DFT results

titanium aluminide (space group P4/mmm), Ar_i, ground-state configuration, 1 Al and 4 Ti around Ar, matrix Al forced out of lattice positions
functional: r²SCAN
remark: run without spin, though r2SCAN would give the crystal moments
QTAIM atomic charge q(Ar): -0.65 e
Ar Bader volume: 15.4 Å³

Y2Si2O7 glass, one Ar atom, at one cell's bottleneck, in a ring of 3 Y, 2 Si and 5 O atoms, centred 1.37 Å from the nearest atom of the undisturbed glass, closest contact Ar to O 2.49 Å, at the transition state
functional: r²SCAN+rVV10
remark: a learned potential made the glass; bonds of the glass change
Bader topological charge of Ar: -0.02 e
largest shift in position of a host atom: 1.25 Å
energy cost of deforming the glass: 2.34 eV

MgAl2O4 glass, one Ar atom, solute at rest in its lowest-energy site in one amorphous cell, centred 2.42 Å from the nearest atom of the solute-free host, minimum solute–host separation r(Ar–O) = 2.67 Å
functional: r²SCAN+rVV10
remark: a learned potential made the glass; bonds of the glass change
Bader topological charge of Ar: -0.06 e
largest shift in position of a host atom: 0.56 Å
energy cost of deforming the glass: 0.38 eV

GeO2 glass, one Ar atom, at one cell's bottleneck, in a ring of 7 Ge and 7 O atoms, centred 2.11 Å from the nearest atom of the undisturbed glass, closest contact Ar to O 2.73 Å, at the transition state
functional: r²SCAN+rVV10
remark: a learned potential made the glass
Bader topological charge of Ar: -0.01 e
largest shift in position of a host atom: 0.69 Å
energy cost of deforming the glass: 0.47 eV